Compound & Symmetry & Case & Functional & Result \\
\hline
Co$_{5}$Ni$_{2}$ (001) surface & C2/m, #12 & 16.2 Å film & AM05 & density of states within about 0.2 eV of the Fermi level 1.142 states/eV per atom; spin polarisation near the Fermi level -70.01 %; largest spin moment on one atom 1.966 μB \\
VRh$_{2}$Ga (100) surface & I4/mmm, #139 & 7.8 Å film & GGA-PBEsol & density of states within about 0.2 eV of the Fermi level 0.861 states/eV per atom; spin polarisation near the Fermi level 1.47 %; largest spin moment on one atom 0.805 μB \\
Pt2Ni3Al5 & P4/mmm & (101) surface, 11.6 Å film & HISS & density of states within about 0.2 eV of the Fermi level 0.288 states/eV per atom \\
Au$_{8}$Sb (110) surface & I4/mmm, #139 & 12.6 Å film & MS0 & density of states within about 0.2 eV of the Fermi level 0.383 states/eV per atom \\